Calculated properties

| formula | symmetry | functional | occupation n_5p per Cs atom | VBM-referenced center of mass of the occupied Cs 5p partial DOS [eV] | occupation n_5d per Gd atom | occupation n_4f per Gd atom | VBM-referenced center of mass of the occupied Gd 4f partial DOS [eV] | occupation n_4p per Se atom |
|---|---|---|---|---|---|---|---|---|
| MgGdCsSe₃ | #63 | r2SCAN+rVV10 | 6.0 | -7.69 | 1.8 | 7.1 | -4.26 | 5.0 |